## diamond cubic elemental silicon (Fd-3m), carbon–tin complex (C_{Si}–Sn_{Si}), defect charge 0, point group C3v
RPBE at r2SCAN's lattice results
mean distance from C to 3 Si neighbours (for the defect's C, 64-site cell, one k-point): 1.988 Å